Relaxed structures from a DFT study of these cases:
- a Si dangling bond (backed by two O and one Si) with added SH near the interface of SiO2 on Si(001) (model 2)
- a Si dangling bond (backed by two O and one Si) near the interface of SiO2 on Si(001) (model 2)

They can include metastable forms and reference structures, such as a clean host or a free molecule. Learned potentials proposed many of the starting structures, and made any amorphous part.

A periodic cell (H6O84SSi167), relaxed in r2SCAN:
258
Lattice="12.1738 0 0 0 12.1738 0 0.0833 -0.0539 29.9199" pbc="T T T"
H 12.124 8.18 0.057
Si 9.07 6.949 0.208
Si 7.026 10.746 0.538
Si 4.107 5.248 0.664
O 7.852 7.933 0.662
Si 0.933 0.406 0.815
O 8.606 5.574 0.928
H 3.528 1.232 1.116
Si 10.063 3.008 1.094
O 3.862 6.799 1.056
Si 11.165 7.755 1.091
O 2.044 11.421 1.142
Si 4.913 1.76 1.22
Si 0.025 4.097 1.22
Si 10.909 11.641 1.259
Si 7.315 8.841 1.939
O 2.985 9.099 1.885
Si 6.147 0.052 2.211
Si 8.735 4.59 2.232
Si 1.134 2.333 2.296
Si 4.737 3.76 2.368
Si 3.54 7.649 2.413
Si 9.921 1.148 2.483
Si 12.055 6.067 2.464
Si 10.994 9.654 2.466
Si 2.513 10.563 2.454
Si 6.738 4.272 3.534
Si 5.587 7.999 3.505
Si 7.929 0.66 3.635
Si 9.031 9.187 3.619
Si 4.353 11.496 3.614
Si 2.958 3.004 3.679
Si 1.796 6.675 3.704
Si 10.274 5.458 3.821
Si 0.636 10.222 3.828
Si 11.649 1.811 3.874
Si 6.128 6.125 4.896
Si 3.678 1.163 4.975
Si 7.308 2.477 4.989
Si 9.638 7.349 5.044
Si 4.938 9.713 5.015
Si 8.491 10.992 5.017
Si 2.392 4.837 5.051
Si 0.049 12.105 5.13
Si 10.973 3.654 5.157
Si 1.221 8.429 5.169
Si 4.29 5.479 6.309
Si 1.895 0.562 6.418
Si 5.487 1.829 6.35
Si 9.112 3.032 6.425
Si 7.855 6.702 6.404
Si 11.5 7.886 6.433
Si 3.103 9.093 6.404
Si 6.704 10.358 6.404
Si 10.335 11.538 6.403
Si 0.617 4.269 6.486
Si 6.096 0.01 7.739
Si 4.882 3.658 7.717
Si 3.679 7.271 7.746
Si 9.739 1.191 7.763
Si 1.251 2.397 7.773
Si 8.5 4.871 7.763
Si 12.141 6.087 7.818
Si 7.279 8.53 7.768
Si 10.937 9.727 7.781
Si 2.484 10.919 7.775
Si 7.92 0.582 9.113
Si 11.585 1.774 9.119
Si 3.069 3.037 9.117
Si 6.689 4.247 9.126
Si 1.832 6.714 9.122
Si 5.465 7.917 9.133
Si 9.108 9.12 9.125
Si 0.621 10.331 9.115
Si 4.294 11.57 9.122
Si 10.316 5.459 9.154
Si 3.67 1.202 10.494
Si 7.287 2.387 10.469
Si 10.94 3.595 10.462
Si 2.442 4.874 10.458
Si 6.102 6.099 10.473
Si 9.726 7.317 10.489
Si 1.225 8.535 10.508
Si 4.872 9.757 10.494
Si 8.526 10.945 10.494
Si 12.197 12.13 10.514
Si 9.116 2.954 11.817
Si 0.596 4.248 11.782
Si 4.278 5.483 11.814
Si 6.697 10.368 11.849
Si 1.864 0.561 11.876
Si 5.484 1.789 11.873
Si 7.911 6.732 11.852
Si 11.543 7.94 11.854
Si 3.045 9.185 11.868
Si 10.363 11.502 11.874
Si 1.241 2.439 13.13
Si 8.5 4.825 13.086
Si 12.123 6.069 13.124
Si 3.697 7.335 13.14
Si 9.708 1.13 13.22
Si 4.9 3.659 13.176
Si 7.353 8.601 13.226
Si 10.977 9.72 13.327
Si 6.036 12.126 13.274
Si 2.438 10.941 13.355
Si 1.808 6.731 14.364
Si 11.599 1.792 14.452
Si 3.067 3.044 14.488
Si 6.743 4.267 14.522
Si 10.269 5.429 14.458
Si 5.522 7.961 14.521
Si 7.869 0.51 14.618
Si 9.133 9.167 14.716
Si 0.599 10.347 14.763
Si 4.275 11.492 14.765
Si 2.531 4.98 15.693
Si 10.973 3.606 15.769
Si 6.356 6.197 15.814
Si 3.646 1.288 15.939
Si 7.402 2.451 15.853
Si 9.404 7.11 15.871
Si 1.175 8.345 15.948
Si 12.14 0.139 16.022
Si 4.88 9.558 16.149
Si 8.478 10.971 16.192
O 7.871 6.648 16.436
Si 0.595 4.5 16.962
Si 4.222 6.021 17.026
Si 11.503 7.308 17.101
Si 5.544 1.99 17.16
Si 9.357 2.628 17.186
Si 10.093 0.278 17.263
Si 1.784 0.91 17.335
Si 3.213 8.213 17.288
O 12.117 5.875 17.619
Si 6.758 9.925 17.629
O 5.305 3.311 18.081
O 5.979 0.8 18.162
H 2.157 11.962 18.234
Si 1.438 2.991 18.503
O 11.38 8.199 18.453
O 9.186 3.457 18.623
Si 4.252 4.38 18.688
O 2.991 8.518 18.891
O 2.873 3.588 19.02
Si 5.988 11.616 19.02
O 8.898 7.783 19.3
O 9.835 10.168 19.256
Si 7.336 8.296 19.415
Si 10.446 11.662 19.427
O 6.279 7.046 19.502
Si 10.265 8.641 19.512
O 4.494 11.387 19.613
O 0.47 2.896 19.801
O 12.017 11.659 19.879
O 4.844 4.9 20.098
Si 8.926 3.291 20.219
O 7.012 11.835 20.252
O 7.887 2.078 20.42
Si 2.941 8.319 20.5
O 9.602 0.121 20.663
Si 5.367 6.316 20.66
O 2.296 0.019 20.796
O 1.45 7.88 20.947
O 10.983 8.61 20.947
Si 8.082 0.589 21.002
O 10.311 2.923 20.964
O 8.265 4.565 20.978
O 4.081 7.258 20.98
Si 3.63 11.27 20.969
Si 11.891 2.738 21.212
O 3.229 9.731 21.212
Si 0.725 12.084 21.184
S 7.106 9.047 21.415
H 8.153 9.884 21.381
Si 12.2 7.871 21.716
O 0.127 1.284 21.785
O 11.723 6.332 21.796
O 6.256 5.932 21.963
O 4.524 11.74 22.22
O 0.151 3.82 22.312
Si 7.349 4.781 22.317
O 0.648 10.947 22.302
H 7.894 0.505 22.453
O 6.65 3.372 22.749
Si 12.021 5.26 22.954
O 0.1 8.597 23.174
O 8.246 5.233 23.594
Si 12.217 10.172 23.565
O 1.157 5.782 23.721
Si 4.585 0.012 23.764
O 4.966 1.576 23.756
O 10.707 10.721 23.789
O 10.821 5.277 24.018
Si 6.132 2.625 24.095
O 3.131 11.912 24.424
Si 9.426 4.781 24.616
O 5.699 11.39 24.607
O 9.535 3.164 24.718
O 8.199 10.646 24.754
O 7.328 1.821 24.854
O 0.964 10.457 24.874
O 3.248 5.204 25.007
O 5.612 6.357 24.955
O 6.322 8.879 24.959
Si 9.723 11.084 25.023
O 5.514 3.749 25.066
O 9.677 0.527 25.231
Si 1.665 5.396 25.19
Si 6.721 10.395 25.339
Si 8.839 1.901 25.444
Si 4.756 5.094 25.491
Si 2.383 10.961 25.489
O 0.985 3.972 25.609
Si 6.053 7.6 25.887
O 3.32 9.699 25.876
O 9.212 5.448 26.079
O 1.297 6.616 26.197
O 10.291 10.164 26.224
O 2.921 2.445 26.564
O 7.387 7.242 26.725
O 0.457 1.55 26.812
Si 1.385 2.903 26.768
O 4.863 7.903 26.94
O 2.142 11.735 26.885
O 8.789 2.228 27.024
O 6.672 10.552 26.971
O 4.739 5.152 27.108
H 3.632 2.651 27.181
Si 8.286 6.019 27.276
Si 3.735 8.995 27.285
O 12.019 8.498 27.49
Si 1.097 7.429 27.586
Si 11.122 9.866 27.568
Si 0.898 0.223 27.667
O 7.312 4.809 27.764
O 11.993 11.208 27.843
O 2.427 8.299 27.931
O 5.436 2.916 28.079
O 1.143 3.686 28.146
Si 5.776 4.508 28.151
O 5.503 0.296 28.267
O 4.419 10.057 28.313
Si 5.835 10.87 28.351
O 9.283 0.145 28.495
Si 8.882 1.715 28.537
O 9.16 6.588 28.521
O 0.921 6.276 28.73
O 10.003 9.777 28.763
Si 5.867 1.675 29.043
O 1.268 0.734 29.163
O 7.461 1.819 29.295
Si 1.311 4.784 29.297
O 9.884 2.641 29.404
O 5.492 5.128 29.607
Si 9.392 11.087 29.584
O 2.883 4.718 29.749

A periodic cell (H6O84SSi167), relaxed in r2SCAN:
258
Lattice="12.1738 0 0 0 12.1738 0 0.0833 -0.0539 29.9199" pbc="T T T"
H 12.122 8.176 0.054
Si 9.067 6.945 0.205
Si 7.023 10.742 0.535
Si 4.107 5.244 0.665
O 7.85 7.929 0.658
Si 0.932 0.402 0.813
O 8.603 5.57 0.925
H 3.525 1.227 1.113
Si 10.059 3.003 1.091
O 3.863 6.795 1.055
Si 11.163 7.75 1.088
O 2.041 11.416 1.14
Si 4.91 1.756 1.216
Si 0.022 4.092 1.217
Si 10.906 11.638 1.255
Si 7.313 8.836 1.936
O 2.983 9.094 1.883
Si 6.144 0.047 2.209
Si 8.732 4.586 2.229
Si 1.131 2.328 2.294
Si 4.735 3.753 2.368
Si 3.538 7.644 2.412
Si 9.918 1.143 2.48
Si 12.052 6.062 2.461
Si 10.991 9.65 2.462
Si 2.51 10.559 2.452
Si 6.736 4.267 3.532
Si 5.585 7.994 3.503
Si 7.926 0.654 3.633
Si 9.028 9.182 3.616
Si 4.35 11.491 3.612
Si 2.954 2.998 3.677
Si 1.794 6.669 3.702
Si 10.271 5.452 3.818
Si 0.633 10.216 3.826
Si 11.645 1.806 3.872
Si 6.126 6.12 4.894
Si 3.675 1.157 4.974
Si 7.306 2.471 4.988
Si 2.389 4.831 5.049
Si 9.635 7.343 5.041
Si 4.936 9.708 5.013
Si 8.488 10.986 5.014
Si 0.046 12.1 5.127
Si 10.969 3.648 5.155
Si 1.219 8.423 5.166
Si 5.485 1.823 6.348
Si 4.288 5.472 6.307
Si 1.892 0.556 6.417
Si 9.11 3.026 6.424
Si 7.853 6.696 6.402
Si 11.497 7.88 6.43
Si 3.1 9.087 6.401
Si 6.701 10.353 6.402
Si 10.332 11.532 6.401
Si 0.614 4.263 6.484
Si 6.094 0.004 7.737
Si 4.88 3.652 7.715
Si 3.677 7.265 7.744
Si 9.736 1.185 7.761
Si 1.248 2.391 7.77
Si 8.497 4.866 7.761
Si 12.139 6.081 7.816
Si 7.277 8.524 7.766
Si 10.935 9.721 7.779
Si 2.481 10.912 7.774
Si 7.919 0.576 9.111
Si 11.583 1.768 9.117
Si 3.066 3.03 9.115
Si 6.686 4.241 9.124
Si 1.829 6.707 9.12
Si 5.462 7.91 9.13
Si 9.106 9.113 9.123
Si 0.619 10.324 9.113
Si 4.291 11.564 9.12
Si 10.314 5.453 9.153
Si 3.667 1.196 10.492
Si 7.287 2.381 10.466
Si 10.938 3.589 10.461
Si 2.439 4.867 10.455
Si 6.099 6.093 10.473
Si 9.724 7.311 10.488
Si 1.222 8.528 10.507
Si 4.87 9.749 10.492
Si 8.525 10.938 10.491
Si 12.195 12.124 10.512
Si 9.114 2.949 11.816
Si 0.595 4.243 11.782
Si 4.274 5.477 11.812
Si 7.91 6.726 11.85
Si 6.695 10.36 11.845
Si 1.861 0.556 11.876
Si 5.483 1.783 11.869
Si 11.541 7.932 11.854
Si 3.043 9.178 11.866
Si 10.361 11.495 11.871
Si 1.24 2.434 13.13
Si 8.501 4.82 13.087
Si 12.12 6.062 13.126
Si 3.691 7.329 13.14
Si 9.707 1.123 13.216
Si 4.901 3.652 13.171
Si 7.352 8.594 13.224
Si 10.975 9.714 13.326
Si 6.034 12.118 13.268
Si 2.434 10.934 13.354
Si 11.596 1.786 14.45
Si 1.802 6.727 14.37
Si 3.07 3.037 14.486
Si 6.741 4.263 14.519
Si 10.269 5.421 14.464
Si 5.519 7.952 14.515
Si 7.867 0.502 14.61
Si 9.133 9.158 14.715
Si 0.597 10.34 14.764
Si 4.273 11.489 14.759
Si 2.535 4.973 15.69
Si 7.4 2.443 15.842
Si 10.969 3.594 15.774
Si 6.353 6.193 15.815
Si 3.649 1.282 15.94
Si 9.403 7.104 15.876
Si 12.144 0.135 16.018
Si 1.163 8.339 15.958
Si 4.871 9.552 16.137
Si 8.482 10.969 16.184
O 7.866 6.645 16.436
Si 0.603 4.478 16.954
Si 4.218 6.024 17.026
Si 11.496 7.287 17.12
Si 5.546 1.998 17.156
Si 9.349 2.606 17.185
Si 10.096 0.272 17.255
Si 1.79 0.902 17.338
Si 3.206 8.214 17.286
O 12.122 5.851 17.608
Si 6.747 9.939 17.608
O 5.306 3.328 18.062
O 5.989 0.833 18.185
H 2.163 11.947 18.227
Si 1.451 2.985 18.508
O 11.372 8.125 18.5
O 9.147 3.398 18.636
Si 4.258 4.39 18.69
O 2.989 8.527 18.888
O 2.883 3.591 19.029
Si 5.983 11.626 19
O 9.88 10.154 19.189
O 8.875 7.787 19.329
Si 7.324 8.345 19.413
Si 10.469 11.646 19.411
O 6.298 7.066 19.501
Si 10.254 8.632 19.529
O 4.496 11.399 19.608
O 0.475 2.895 19.8
O 12.039 11.659 19.866
O 4.871 4.91 20.093
Si 8.909 3.236 20.235
O 7.034 11.775 20.221
O 7.89 2.016 20.485
Si 2.939 8.324 20.496
Si 5.375 6.339 20.646
O 9.626 0.085 20.655
O 2.305 0.024 20.802
O 1.446 7.896 20.945
Si 8.101 0.505 21.016
O 10.312 2.905 20.961
O 8.246 4.522 20.974
O 4.07 7.25 20.968
O 10.971 8.626 20.966
Si 3.638 11.274 20.968
Si 11.892 2.733 21.209
O 3.239 9.734 21.208
Si 0.732 12.082 21.181
S 7.162 9.267 21.366
Si 12.196 7.882 21.717
O 0.134 1.282 21.784
O 11.724 6.34 21.791
O 6.284 5.963 21.949
H 7.301 8.052 21.936
O 4.537 11.742 22.216
O 0.144 3.823 22.305
Si 7.339 4.77 22.309
O 0.651 10.944 22.299
H 7.9 0.386 22.461
O 6.609 3.385 22.752
Si 12.018 5.264 22.947
O 0.103 8.597 23.18
O 8.243 5.227 23.581
Si 12.216 10.174 23.563
O 1.154 5.778 23.718
Si 4.585 0.006 23.763
O 4.956 1.572 23.767
O 10.708 10.725 23.788
O 10.815 5.282 24.009
Si 6.118 2.625 24.101
O 3.129 11.903 24.416
Si 9.423 4.78 24.608
O 5.697 11.385 24.609
O 9.534 3.164 24.713
O 7.326 1.826 24.842
O 8.199 10.643 24.765
O 6.328 8.87 24.947
O 0.96 10.46 24.875
O 3.242 5.203 25.011
O 5.609 6.352 24.956
Si 9.723 11.085 25.02
O 5.507 3.744 25.083
O 9.673 0.528 25.226
Si 1.658 5.394 25.189
Si 6.72 10.388 25.338
Si 8.836 1.902 25.438
Si 4.749 5.092 25.498
Si 2.38 10.96 25.487
O 0.977 3.969 25.607
Si 6.05 7.598 25.885
O 3.315 9.697 25.877
O 9.204 5.448 26.07
O 1.29 6.613 26.195
O 10.295 10.166 26.221
O 2.917 2.444 26.553
O 7.383 7.24 26.724
O 0.453 1.548 26.813
Si 1.382 2.9 26.765
O 4.861 7.906 26.936
O 2.143 11.738 26.881
O 8.783 2.227 27.018
O 6.662 10.536 26.97
O 4.733 5.157 27.115
H 3.628 2.641 27.173
Si 8.281 6.016 27.273
Si 3.73 8.994 27.285
O 12.017 8.495 27.49
Si 1.093 7.425 27.586
Si 11.122 9.864 27.566
Si 0.898 0.221 27.667
O 7.309 4.805 27.761
O 11.995 11.204 27.845
O 2.425 8.293 27.93
O 5.43 2.913 28.077
O 1.147 3.682 28.144
Si 5.773 4.505 28.151
O 5.503 0.292 28.261
O 4.412 10.055 28.316
Si 5.829 10.865 28.351
O 9.279 0.143 28.491
Si 8.878 1.714 28.532
O 9.158 6.582 28.517
O 0.918 6.271 28.729
O 10.001 9.776 28.759
Si 5.863 1.671 29.039
O 1.269 0.733 29.162
O 7.457 1.817 29.291
Si 1.311 4.78 29.296
O 9.88 2.638 29.4
O 5.493 5.122 29.61
Si 9.389 11.085 29.58
O 2.882 4.716 29.749

A periodic cell (H6O84SSi167), relaxed in r2SCAN:
258
Lattice="12.1738 0 0 0 12.1738 0 0.0833 -0.0539 29.9199" pbc="T T T"
H 12.121 8.178 0.051
Si 9.066 6.947 0.202
Si 7.024 10.744 0.533
Si 4.104 5.245 0.659
O 7.849 7.931 0.656
Si 0.931 0.404 0.811
O 8.602 5.573 0.923
H 3.523 1.229 1.115
Si 10.058 3.005 1.09
O 3.858 6.795 1.05
Si 11.162 7.752 1.085
O 2.041 11.418 1.136
Si 4.909 1.757 1.215
Si 0.021 4.093 1.214
Si 10.906 11.64 1.254
Si 7.312 8.838 1.933
O 2.983 9.096 1.879
Si 6.144 0.05 2.207
Si 8.731 4.588 2.227
Si 1.131 2.331 2.291
Si 4.734 3.757 2.364
Si 3.536 7.646 2.408
Si 2.51 10.561 2.449
Si 9.918 1.146 2.478
Si 12.052 6.065 2.458
Si 10.99 9.651 2.46
Si 6.735 4.27 3.529
Si 5.584 7.995 3.499
Si 7.926 0.657 3.63
Si 9.028 9.184 3.614
Si 4.35 11.493 3.609
Si 2.954 3.002 3.674
Si 1.792 6.672 3.699
Si 10.271 5.455 3.816
Si 0.633 10.219 3.823
Si 11.645 1.808 3.87
Si 6.125 6.122 4.891
Si 3.675 1.16 4.97
Si 7.305 2.474 4.985
Si 2.388 4.834 5.046
Si 9.634 7.346 5.039
Si 4.935 9.71 5.01
Si 8.488 10.989 5.012
Si 0.046 12.102 5.125
Si 10.969 3.651 5.153
Si 1.218 8.426 5.163
Si 5.484 1.826 6.346
Si 4.287 5.475 6.304
Si 1.892 0.559 6.414
Si 9.109 3.029 6.42
Si 7.852 6.699 6.399
Si 11.497 7.882 6.428
Si 3.099 9.089 6.398
Si 6.7 10.355 6.399
Si 10.332 11.535 6.398
Si 0.614 4.266 6.482
Si 6.093 0.007 7.734
Si 4.879 3.655 7.712
Si 3.676 7.268 7.742
Si 9.736 1.187 7.757
Si 1.248 2.394 7.768
Si 8.496 4.868 7.758
Si 12.138 6.084 7.814
Si 7.275 8.527 7.763
Si 10.934 9.724 7.776
Si 2.481 10.915 7.77
Si 7.918 0.578 9.107
Si 11.582 1.77 9.114
Si 3.065 3.034 9.113
Si 6.686 4.244 9.121
Si 10.312 5.456 9.15
Si 1.828 6.711 9.117
Si 5.461 7.914 9.128
Si 9.104 9.116 9.119
Si 0.618 10.327 9.11
Si 4.29 11.566 9.117
Si 3.666 1.198 10.489
Si 7.285 2.383 10.463
Si 10.936 3.591 10.457
Si 2.439 4.871 10.453
Si 6.099 6.096 10.47
Si 9.722 7.314 10.485
Si 1.222 8.531 10.505
Si 4.869 9.752 10.49
Si 8.523 10.94 10.488
Si 12.193 12.126 10.509
Si 9.113 2.951 11.813
Si 0.593 4.245 11.777
Si 4.274 5.481 11.81
Si 7.908 6.729 11.848
Si 11.539 7.936 11.85
Si 6.695 10.363 11.843
Si 1.86 0.556 11.872
Si 5.482 1.784 11.866
Si 3.042 9.181 11.865
Si 10.359 11.496 11.869
Si 1.237 2.434 13.124
Si 8.5 4.823 13.082
Si 12.119 6.064 13.12
Si 3.693 7.332 13.139
Si 9.703 1.123 13.213
Si 4.899 3.654 13.166
Si 7.351 8.597 13.223
Si 10.972 9.716 13.324
Si 6.032 12.12 13.267
Si 2.434 10.936 13.353
Si 11.594 1.785 14.443
Si 1.802 6.726 14.362
Si 3.067 3.036 14.477
Si 6.74 4.266 14.514
Si 10.268 5.425 14.458
Si 5.52 7.958 14.518
Si 7.863 0.504 14.611
Si 9.13 9.162 14.716
Si 0.595 10.34 14.76
Si 4.274 11.489 14.761
Si 2.533 4.97 15.681
Si 7.397 2.449 15.841
Si 10.967 3.594 15.763
Si 6.353 6.194 15.811
Si 3.647 1.286 15.934
Si 9.402 7.105 15.874
Si 1.166 8.338 15.949
Si 12.14 0.136 16.014
Si 4.877 9.555 16.148
Si 8.477 10.971 16.189
O 7.867 6.643 16.436
Si 0.602 4.47 16.945
Si 4.216 6.02 17.016
Si 11.504 7.281 17.109
Si 5.542 2.002 17.154
Si 9.348 2.615 17.18
Si 10.092 0.28 17.25
Si 1.788 0.899 17.331
Si 3.207 8.208 17.281
O 12.123 5.844 17.598
Si 6.753 9.934 17.631
O 5.306 3.324 18.073
O 5.981 0.821 18.166
H 2.16 11.941 18.217
Si 1.447 2.978 18.501
O 11.397 8.114 18.495
O 9.156 3.416 18.627
Si 4.251 4.391 18.683
O 2.982 8.509 18.886
O 2.877 3.588 19.019
Si 5.975 11.632 19.01
O 9.898 10.147 19.16
O 8.899 7.783 19.336
Si 7.341 8.315 19.43
Si 10.457 11.648 19.403
O 6.272 7.074 19.484
Si 10.279 8.632 19.514
O 4.476 11.395 19.596
O 0.477 2.881 19.797
O 12.024 11.671 19.872
O 4.843 4.927 20.087
Si 8.912 3.248 20.225
O 6.964 11.818 20.271
O 7.894 2.025 20.459
Si 2.936 8.32 20.495
O 9.593 0.062 20.642
Si 5.377 6.34 20.654
O 2.29 0.037 20.802
Si 8.082 0.52 21.017
O 10.312 2.906 20.954
O 8.252 4.531 20.97
O 4.088 7.277 20.984
O 1.449 7.888 20.956
O 10.985 8.642 20.958
Si 3.617 11.284 20.956
Si 11.89 2.736 21.206
O 3.236 9.738 21.196
Si 0.717 12.091 21.186
S 7.391 9.075 21.443
H 6.126 9.52 21.514
Si 12.195 7.886 21.722
O 0.122 1.288 21.795
O 11.711 6.349 21.796
O 6.264 5.933 21.951
O 4.531 11.72 22.21
O 0.146 3.833 22.293
Si 7.343 4.772 22.307
O 0.651 10.947 22.299
H 7.911 0.431 22.469
O 6.632 3.372 22.746
Si 12.014 5.267 22.945
O 0.101 8.603 23.183
O 8.244 5.224 23.582
Si 12.215 10.18 23.565
O 4.961 1.568 23.744
O 1.151 5.784 23.713
Si 4.585 0.005 23.755
O 10.708 10.732 23.788
O 10.817 5.273 24.012
Si 6.123 2.621 24.09
O 3.132 11.907 24.414
Si 9.421 4.777 24.608
O 5.7 11.382 24.594
O 9.53 3.161 24.715
O 7.32 1.82 24.848
O 8.199 10.641 24.763
O 6.317 8.875 24.948
O 0.962 10.465 24.874
O 3.241 5.205 25.001
O 5.609 6.35 24.951
Si 9.721 11.085 25.021
O 5.501 3.74 25.065
O 9.67 0.527 25.232
Si 1.658 5.395 25.182
Si 6.719 10.389 25.336
Si 8.831 1.9 25.441
Si 4.749 5.089 25.487
Si 2.384 10.964 25.486
O 0.979 3.969 25.599
Si 6.049 7.596 25.879
O 3.319 9.7 25.873
O 9.206 5.447 26.07
O 1.289 6.611 26.192
O 10.296 10.164 26.219
O 2.918 2.447 26.554
O 7.384 7.242 26.718
O 0.455 1.548 26.808
Si 1.381 2.903 26.76
O 4.859 7.901 26.931
O 2.147 11.741 26.881
O 8.777 2.228 27.021
O 6.66 10.544 26.967
O 4.731 5.149 27.105
H 3.628 2.647 27.174
Si 8.281 6.018 27.269
Si 3.732 8.991 27.28
O 12.017 8.494 27.487
Si 1.093 7.425 27.581
Si 11.123 9.865 27.564
Si 0.899 0.223 27.663
O 7.306 4.808 27.757
O 11.998 11.204 27.84
O 2.424 8.294 27.924
O 5.432 2.913 28.075
O 1.14 3.687 28.137
Si 5.771 4.505 28.145
O 5.497 0.292 28.262
O 4.413 10.051 28.313
Si 5.828 10.866 28.349
O 9.28 0.144 28.49
Si 8.876 1.714 28.533
O 9.155 6.586 28.515
O 0.919 6.274 28.727
O 10.003 9.777 28.758
Si 5.861 1.671 29.038
O 1.268 0.736 29.159
O 7.456 1.814 29.293
Si 1.308 4.781 29.291
O 9.877 2.64 29.399
O 5.488 5.125 29.602
Si 9.39 11.086 29.579
O 2.88 4.714 29.744
